First-principles data

Within at 0 K, r2SCAN+rVV10, GaRhSe3 (R3m) is found to have a max. clamped EO coefficient rij of 10.89 pm/V, a largest product of refractive index cubed and clamped Pockels coefficient of 327.1 pm/V and a constant-strain n³r normalised by the permittivity along the field for the most favourable direction of 31.49 pm/V.
Within at 0 K, PBEsol, ordered ZnZr0.75Ti0.25N2 (P3m1) is found to have a max. clamped EO coefficient rij of 5.98 pm/V, a largest product of refractive index cubed and clamped Pockels coefficient of 166.8 pm/V and a highest ratio of constant-strain n³r to relative permittivity along the field of 3.49 pm/V.
Within at 0 K, the Pockels tensor, ordered KGeTa0.5Nb0.5O5 (P-1) is found to have a max. clamped EO coefficient rij of 0.00 pm/V, a highest ratio of constant-strain n³r to relative permittivity along the field of 0.00 pm/V and a maximum clamped electro-optic figure of merit n³r of 0.0 pm/V.
Within at 0 K, r2SCAN, Be2VN3 (Cmc21) is found to have a max. clamped EO coefficient rij of 4.87 pm/V, a highest ratio of constant-strain n³r to relative permittivity along the field of 5.62 pm/V and a maximum clamped electro-optic figure of merit n³r of 103.7 pm/V.
TiP2O7 (P21/c) was studied in at 0 K, the Pockels tensor, where its max. clamped EO coefficient rij equals 0.00 pm/V, its constant-strain n³r normalised by the permittivity along the field for the most favourable direction equals 0.00 pm/V and its largest product of refractive index cubed and clamped Pockels coefficient equals 0.00 pm/V.
Within at 0 K, r2SCAN+rVV10, Na3NdCl6 (R3) is found to have a max. clamped EO coefficient rij of 1.50 pm/V, a maximum clamped electro-optic figure of merit n³r of 6.3 pm/V and a highest ratio of constant-strain n³r to relative permittivity along the field of 1.00 pm/V.
lithium metavanadate (R3c) was studied in at 0 K, r2SCAN+rVV10, where its max. clamped EO coefficient rij equals 19.49 pm/V, its largest product of refractive index cubed and clamped Pockels coefficient equals 237.1 pm/V and its constant-strain n³r normalised by the permittivity along the field for the most favourable direction equals 15.88 pm/V.
Within at 0 K, r2SCAN, CdZnGeSe4 (I-4) is found to have a max. clamped EO coefficient rij of 5.13 pm/V, a largest product of refractive index cubed and clamped Pockels coefficient of 83.4 pm/V and a highest ratio of constant-strain n³r to relative permittivity along the field of 8.71 pm/V.
Within at 0 K, the Pockels tensor, KTlSe (P21/m) is found to have a max. clamped EO coefficient rij of 0.00 pm/V, a constant-strain n³r normalised by the permittivity along the field for the most favourable direction of 0.00 pm/V and a largest product of refractive index cubed and clamped Pockels coefficient of 0.00 pm/V.
ordered LiMg0.5Cd0.5P (P-4m2) was studied in at 0 K, r2SCAN, where its max. clamped EO coefficient rij equals 4.35 pm/V, its maximum clamped electro-optic figure of merit n³r equals 88.3 pm/V and its highest ratio of constant-strain n³r to relative permittivity along the field equals 6.73 pm/V.
wurtzite-derived Zn3MoN4 was studied in at 0 K, r2SCAN, where its max. clamped EO coefficient rij equals 1.96 pm/V, its highest ratio of constant-strain n³r to relative permittivity along the field equals 2.75 pm/V and its maximum clamped electro-optic figure of merit n³r equals 38.1 pm/V.
Within at 0 K, r2SCAN, gallium vanadate (I-4) is found to have a max. clamped EO coefficient rij of 1.90 pm/V, a highest ratio of constant-strain n³r to relative permittivity along the field of 1.61 pm/V and a maximum clamped electro-optic figure of merit n³r of 8.9 pm/V.
K2Al4SnTe8 (C2) was studied in at 0 K, r2SCAN, where its max. clamped EO coefficient rij equals 27.37 pm/V, its maximum clamped electro-optic figure of merit n³r equals 504.5 pm/V and its highest ratio of constant-strain n³r to relative permittivity along the field equals 26.54 pm/V.
ordered Na2Ga0.5Al0.5TaO5 (Pmc21) was studied in at 0 K, r2SCAN, where its max. clamped EO coefficient rij equals 27.37 pm/V, its highest ratio of constant-strain n³r to relative permittivity along the field equals 6.39 pm/V and its maximum clamped electro-optic figure of merit n³r equals 189.5 pm/V.
Within at 0 K, r2SCAN+rVV10, As2TeS2 (P21) is found to have a max. clamped EO coefficient rij of 9.94 pm/V, a largest product of refractive index cubed and clamped Pockels coefficient of 291.8 pm/V and a constant-strain n³r normalised by the permittivity along the field for the most favourable direction of 21.26 pm/V.
aluminium tantalate (I41md) was studied in at 0 K, r2SCAN, where its max. clamped EO coefficient rij equals 10.73 pm/V, its maximum clamped electro-optic figure of merit n³r equals 96.6 pm/V and its highest ratio of constant-strain n³r to relative permittivity along the field equals 3.56 pm/V.
Within at 0 K, the Pockels tensor, AgGeTaO5 (C2/c) is found to have a max. clamped EO coefficient rij of 0.00 pm/V, a highest ratio of constant-strain n³r to relative permittivity along the field of 0.00 pm/V and a maximum clamped electro-optic figure of merit n³r of 0.0 pm/V.
LiAg2SbSeS3 (Pmn21) was studied in at 0 K, r2SCAN, where its max. clamped EO coefficient rij equals 7.81 pm/V, its largest product of refractive index cubed and clamped Pockels coefficient equals 144.1 pm/V and its constant-strain n³r normalised by the permittivity along the field for the most favourable direction equals 15.26 pm/V.
RbTiO(NO3)3 (P21/c) was studied in at 0 K, the Pockels tensor, where its max. clamped EO coefficient rij equals 0.00 pm/V, its constant-strain n³r normalised by the permittivity along the field for the most favourable direction equals 0.00 pm/V and its largest product of refractive index cubed and clamped Pockels coefficient equals 0.00 pm/V.
Within at 0 K, r2SCAN+rVV10, KTiO(NO3)3 (P21) is found to have a max. clamped EO coefficient rij of 34.89 pm/V, a largest product of refractive index cubed and clamped Pockels coefficient of 163.0 pm/V and a constant-strain n³r normalised by the permittivity along the field for the most favourable direction of 17.25 pm/V.
LiMg2Si4As7 (P21) was studied in at 0 K, LDA, where its max. clamped EO coefficient rij equals 3.41 pm/V, its largest product of refractive index cubed and clamped Pockels coefficient equals 129.5 pm/V and its highest ratio of constant-strain n³r to relative permittivity along the field equals 9.60 pm/V.
Within at 0 K, r2SCAN+rVV10, ordered NaBa0.75Sr0.25TiTaO6 (R3m) is found to have a max. clamped EO coefficient rij of 100.22 pm/V, a maximum clamped electro-optic figure of merit n³r of 1171.4 pm/V and a highest ratio of constant-strain n³r to relative permittivity along the field of 7.04 pm/V.